Calculated properties

compound & symmetry & case & theory & remark & result & experiment \\
\hline
gas-phase electron-impact dissociative ionization e + GeHF → GeH⁺ + F + 2e & - & - & B2GP-PLYP-D3(BJ)//ωB97X-D3(BJ) & not checked against measurements & thermochemical reaction threshold ΔE(0 K) 13.00 eV & - \\
free pair of neutral carbon and selenium atoms & - & ΔE = E$_{pair}$ − ΣE_atom, lowest electronic state identified & scalar-relativistic ωB97M-V & not checked against measurements & energy relative to the separated atoms at R = 0.9 Å 56.53 eV; energy relative to the separated atoms at R = 1 Å 31.63 eV; energy relative to the separated atoms at R = 1.1 Å 15.66 eV; energy relative to the separated atoms at R = 1.2 Å 5.755 eV; energy relative to the separated atoms at R = 1.3 Å -0.167 eV; energy relative to the separated atoms at R = 1.4 Å -3.519 eV & - \\
gas-phase negative ion formation via e⁻ + HCOF → FCO + H⁻ & - & - & ωB97M-V//ωB97X-D3(BJ) & not checked against measurements & thermochemical reaction threshold ΔE(0 K) 3.54 eV & - \\
Gd-substituted polar orthorhombic ZrO$_2$ with Gd on 6.25% of cation sites and 1.56% of the O sites vacant to compensate it & - & Zr$_{30}$Gd$_2$O$_{63}$ SQS (one configuration), (001) film strained biaxially by +1%, collective polarization reversal, o-t-o path & HSE06 on r2SCAN+rVV10 geometries & 4f levels left out & computed band-gap energy (at the transition state) 5.28 eV & - \\
ScRh$_3$C & Pm$\bar{3}$m & r2SCAN lattice parameters and atomic positions & r2SCAN + SOC + Boltzmann transport with a constant relaxation time & the same calculation in r2SCAN missed its lab check on Hall coefficients for a constant mean free path; its Fermi surface is small, so slight doping could change this greatly & normal Hall coefficient at 295 K (low field, negative for n-type conduction) 233 ×10⁻¹⁰ m³/C & - \\
Ru & P63/mmc & in uniaxial strain normal to (0001), lateral lattice held & DFT (r2SCAN) & past the first instability in r2SCAN & elastic strain energy per atom under a tensile strain of 9% 183.7 meV per atom; elastic strain energy per atom under a tensile strain of 12% 302.8 meV per atom; elastic strain energy per atom under a tensile strain of 15% 437.7 meV per atom; elastic strain energy per atom under a tensile strain of 18% 581.0 meV per atom; elastic strain energy per atom under a tensile strain of 21% 725.9 meV per atom; elastic strain energy per atom under a tensile strain of 24% 867.8 meV per atom & - \\
Ti$_2$CdC MAX phase & - & r2SCAN lattice parameters and atomic positions & DFT (r2SCAN) & - & ballistic conductance per unit area across the (0001) plane 0.200 ×10¹⁵ S/m²; ballistic conductance per unit area across the (10$\bar{1}$0) plane 0.644 ×10¹⁵ S/m²; ballistic conductance per unit area across the (11$\bar{2}$0) plane 0.624 ×10¹⁵ S/m²; ballistic conductance per unit area across the (10$\bar{1}$1) plane 0.635 ×10¹⁵ S/m² & - \\
the reaction CH3CH2OH* → CH2CH2OH* + H* on Mo(110) precovered with 10.7 F per nm² & - & 1.12 nm² cell & harmonic transition-state theory on optB88-vdW//rev-vdW-DF2 & the same calculation in rev-vdW-DF2 missed its lab check on clean surfaces' barriers; the layer has a lower arrangement that the search missed; the layer rearranges into a higher form than its reference, and a lower one may exist & log10 of the rate constant of the forward reaction in s⁻¹ at 200 °C 2.4; log10 of the rate constant of the forward reaction in s⁻¹ at 300 °C 4.1; log10 of the rate constant of the forward reaction in s⁻¹ at 400 °C 5.3; common logarithm of the rate constant of the back reaction in s⁻¹ per site, at 300 °C and unit coverages 4.5 & - \\
Al_In near the a-HfO$_2$/a-In$_3$GaZn$_2$O$_8$ interface & - & at a depth of 1.5 Å in amorphous In$_3$GaZn$_2$O$_8$ from interface 1 & HISS & one site in one model; a metastable level in HSE06; includes a wider rearrangement of the stack; the same calculation in HSE06 missed its lab check & ε(+2/+1) − E$_{VBM}$, a-In$_3$GaZn$_2$O$_8$ 1.67 eV & - \\
Cr-substituted polar orthorhombic ZrO$_2$ with Cr on 6.25% of cation sites and 1.56% of the O sites vacant to compensate it & - & zero external stress, random alloy modelled by one Zr$_{30}$Cr$_2$O$_{63}$ SQS & DFT (r2SCAN) & not checked against measurements & lattice parameter a 5.277 Å; lattice constant b 5.063 Å; unit-cell parameter c 5.081 Å & - \\
Heusler LuCu$_2$In & Fm$\bar{3}$m & - & RPBE & - & lattice parameter a 6.648 Å & a = 6.509 Å (MnCu2Al type) \\
the gas-phase ion-pair formation e⁻ + YCl2(NHMe) → YCl2⁻ + NHMe⁺ (rearranged) + e⁻ & - & - & CCSD(T)//ωB97X-D3(BJ) & not checked against measurements & thermochemical reaction threshold ΔE(0 K) 8.38 eV & - \\
gas-phase reaction AlEt2Cl + NH3 → AlEtCl(NH2) + C2H6 & - & - & ωB97M-V//PBE0-D3(BJ) & not checked against measurements & ΔH(298 K) of reaction -102.0 kJ mol⁻¹; reaction Gibbs free energy at 298 K and 1 bar -102 kJ mol⁻¹; reaction Gibbs free energy at 500 K and 1 bar -103 kJ mol⁻¹; reaction Gibbs free energy at 700 K and 1 bar -104 kJ mol⁻¹ & - \\
the reactant complex of the gas-phase abstraction Ru(Me-amd)2(CO)2 + H → Ru(CH3NC(CH2)NCH3)(Me-amd)(CO)2 + H2 & - & doublet; Me-amd: N,N'-dimethylacetamidinate & PBE0-D3(BJ)//ωB97X-D3(BJ) & not checked against measurements & enthalpy change from the free reactants at 298 K -2.2 kJ mol⁻¹ & - \\
diamond-cubic Si (Fd-3m) with 3.12% of its atoms replaced by Te (1.5×10²¹ cm⁻³) & - & periodic dopant array, charge state q = 0, cell fixed to the undoped r2SCAN lattice, local symmetry -43m & DFT (r2SCAN) & not checked against measurements & average bond length around Te 2.652 Å; Te displacement from the substitutional site 0.00 Å; mean radius R$_1$ of the replaced atom's first coordination shell in the dopant-free host 2.357 Å & - \\
free pair of neutral palladium and silver atoms & - & ΔE = E$_{pair}$ − ΣE_atom, lowest electronic state identified & scalar-relativistic PBE0 & not checked against measurements & energy relative to the separated atoms at R = 1.4 Å 40.36 eV; energy relative to the separated atoms at R = 1.5 Å 25.85 eV; energy relative to the separated atoms at R = 1.6 Å 16.24 eV; energy relative to the separated atoms at R = 1.8 Å 5.861 eV; energy relative to the separated atoms at R = 2 Å 1.477 eV; energy relative to the separated atoms at R = 2.2 Å -0.338 eV & - \\
tetragonal (P42/nmc) ZrO$_2$ co-doped with Gd on 6.25% and Si on 3.12% of the cation sites, with compensating vacancies on 1.56% of the O sites & - & zero external stress, random alloy modelled by one Zr$_{29}$Gd$_2$SiO$_{63}$ SQS & r2SCAN+rVV10 & this method missed its lab check & mean static dielectric constant at fixed strain 34.0; smallest principal value of ε$_r$^S (static) 21.8; intermediate principal static κ at fixed strain 39.4; highest principal static k value at fixed strain 40.9 & - \\
H-transfer step from adsorbed CH$_3$CH$_2$CH$_2$ to the Ir(111) surface, CH$_3$CH$_2$CH$_2$* → CH$_3$CH$_2$CH* + H* & - & - & r2SCAN+rVV10//rev-vdW-DF2 & the same calculation in rev-vdW-DF2 missed its lab check & activation barrier relative to the adsorbed reactant 0.20 eV & - \\
Ge_3≡Ge• + F near the HfO$_2$/Ge(001) interface & - & 0.4 Å into the germanium from its upper (001) interface with HfO$_2$ (interface 1) & hybrid DFT (HSE06) & one site in one model; the site was built around H, so may be tight; a lower structure may be missing; not checked against measurements & defect binding energy (positive if binding is favorable) relative to F_i placed 7.1 Å inside the Ge, with the Fermi energy at the VBM of Ge 2.59 eV; E$_b$ (relative to F_i at 7.1 Å depth in Ge, E$_F$ = E$_V$ + E$_g$/2 of Ge, positive if bound) 2.13 eV; binding energy relative to interstitial F at a depth of 7.1 Å in the Ge (positive if bound) with the Fermi level at the Ge conduction band minimum 1.47 eV & - \\
amorphous Al2O3 with 7.2 OH per nm² & - & inhibitor layer of acetylacetone (enol) (bound by Hacac + OH* → C5H7O2* + H2O), 1.11 nm² cell, 0.9 molecules per nm² & r2SCAN+rVV10 & one patch of a glass that a learned potential made; the slab has a lower form & van der Waals surface coverage 0.31; maximum pinhole diameter 6.8 Å; mean molecular height above the surface, measured to the topmost atom 3.4 Å & - \\
gas-phase reaction V(NtBu)Br3 → V(NtBu)Br2 + Br & - & - & ωB97M-V//PBE0-D3(BJ) & unsure, as CCSD(T) disagrees & BDE_298 243.7 kJ mol⁻¹; reaction Gibbs free energy at 298 K and 1 bar 195 kJ mol⁻¹; reaction Gibbs free energy at 500 K and 1 bar 160 kJ mol⁻¹; reaction Gibbs free energy at 700 K and 1 bar 126 kJ mol⁻¹ & - \\
H interstitial in amorphous Ga-Zn-O (Ga:Zn = 1:5) & - & sample #2 (150 atoms), Fermi level at the CBM, relative to ½H$_2$ & HSE06 (relaxed in HSE06) & a learned potential made the glass; the activation energy is too high, to judge by measurements & formation plus migration energy for long-range diffusion, from the lowest-energy site, charge state +1 0.47 eV & - \\
h-BN-like GaN with 45.8% Sc substitution on the cation sublattice, layers constrained to be planar & - & zero external stress, random alloy modelled by one Ga$_{26}$Sc$_{22}$N$_{48}$ SQS & DFT (PBEsol) & - & lattice parameter a 3.505 Å; unit-cell parameter c 4.496 Å & - \\
amorphous mixed oxide of indium, gallium and zinc in the atomic proportions 1:3:6 & - & O atom (neighbours Ga at 1.79 Å (which has 3 O), Ga at 1.83 Å (4 O), Zn at 2.10 Å (5 O); 3.11 Å from the defect) at an O vacancy (charge +1; the missing O was bonded to 1 Ga and 3 Zn; nearest metals Zn at 2.1 Å, Zn at 2.2 Å, Zn at 2.5 Å, Ga at 2.5 Å and Ga at 3.1 Å) & HSE06 on r2SCAN geometries & a learned potential made the glass; this form is never the stable one in HSE06 & integrated s spin density within the atom's PAW sphere 0.006 electrons; spin-up minus spin-down p occupancy of the atom's PAW sphere 0.062 electrons & - \\
clean Cu(111) & - & ordered monolayer of the amine C18H39N (R-NH2 → RNH2*, R = octadecyl), coverage 3.64 molecules nm⁻², 1 per surface cell & rev-vdW-DF2 & - & number of gauche dihedrals in the tail chains 0 per cell; mean number of adsorbate–substrate bonds 1 per molecule; adsorbate nitrogen to surface copper bond length 2.18 Å & - \\
S substituting for Sc at the Σ3 (112)[1-10] symmetric tilt grain boundary in L12 Al3Sc & - & solute coverage 0.61 atoms/nm² & r2SCAN + Landauer transport & this method missed its lab check on pure metals' clean boundaries; may not be converged & added area-specific resistance vs. the undoped boundary 0.050 fΩ m²; ASR (area-specific resistance) 1.83 fΩ m²; electron reflection coefficient R (mean) 50.7 %; Landauer conductance per unit area 0.2773 ×10¹⁵ S/m² & - \\
H$_3$PO$_4$-facilitated splitting of the Si–N linkage of Si(NHSiH$_3$)F$_2$-NHSiH$_3$ (a molecular model of silicon nitride) by water in aqueous media & - & with 3 extra explicit water molecules and 1 M etchant, via an associative route & ωB97M-V/SMD//B3LYP-D4 & this method missed its lab check & Gibbs energy of the seventh transition state relative to the separated reactants (H transfer, 25 °C) 28.2 kJ/mol; ΔG(INT7) vs. separated reactants (adduct, 25 °C) -0.5 kJ mol⁻¹; Gibbs energy of the eighth transition state relative to the separated reactants (Si-N breaks, 25 °C) 23.2 kJ/mol; G(product complex) − G(separated reactants) at 25 °C -36.8 kJ mol⁻¹ & - \\
free pair of neutral copper and germanium atoms & - & lowest electronic state found, classical scattering, repulsive part of the potential, vs. center-of-mass energy & scalar-relativistic CCSD(T) & not checked against measurements & diffusion cross section at 100 eV 3.56 Å²; diffusion cross section at 300 eV 2.30 Å²; diffusion cross section at 1000 eV 1.25 Å² & - \\
amorphous In-Ga mixed oxide with a molar In-to-Ga ratio of 1:2 & - & O atom (bonded to 3 Ga; 3.77 Å from the defect) at interstitial H (charge -1; as H on metal; nearest metals In at 1.9 Å, In at 1.9 Å, Ga at 2.7 Å, Ga at 2.8 Å and Ga at 3.3 Å) & HSE06 on r2SCAN geometries & such values missed their lab check; a learned potential made the glass; usually not the lowest form at this charge & ¹⁷O quadrupolar coupling constant C_Q 4.98 MHz & - \\
perovskite SrHfO$_3$ with 2 substitutional Nb_Hf and 1 V_Sr in 8 formula units & - & stress-free P1 cell, most stable ordering found, pseudocubic frame with a ≤ b ≤ c, single-domain state at 0 K, strain held fixed & DFT (LDA) & the same calculation in r2SCAN+rVV10 missed its lab check; the cell is polar, so this may be a frozen ferroelectric's response & lowest principal value of the static dielectric constant κ 34.2; intermediate principal static relative permittivity 39.8; static relative permittivity ε$_r$ (maximum principal value) 43.5 & - \\
SrMgPt & Pnma & r²SCAN meta-GGA geometry, axes labelled c, a, b from longest to shortest & r2SCAN + Boltzmann transport with a constant relaxation time & this method missed its lab check on Hall coefficients for a constant mean free path; the mean Hall coefficient's sign depends on the scattering that is assumed & ordinary R$_H$ (B ∥ a, B → 0, 295 K) -0.490 ×10⁻¹⁰ m³/C; ordinary R$_H$ at 295 K (H ∥ b, low-field limit, negative if electron-like) 4.86 ×10⁻¹⁰ m³/C; low-field ordinary Hall coeff. (295 K, B ∥ c, n-type negative) -0.602 ×10⁻¹⁰ m³/C; directionally averaged low-field Hall coefficient R$_0$ at T = 295 K 1.26 ×10⁻¹⁰ m³/C & - \\
ZrO$_2$:Ce (6.25 cat%) in the monoclinic P21/c phase & - & on a (001) polar-phase template at -3% epitaxial strain, in its own energetically favored orientation, one Zr$_{30}$Ce$_2$O$_{64}$ quasirandom configuration & r2SCAN+rVV10 & the monoclinic phase is strongly distorted & effective number of nearest neighbors of Ce 6.5; average bond length of Ce 2.231 Å; effective number of nearest neighbors of Zr 6.5; average bond length of Zr 2.117 Å; effective number of nearest neighbors of O 3.3; average bond length of O 2.125 Å & - \\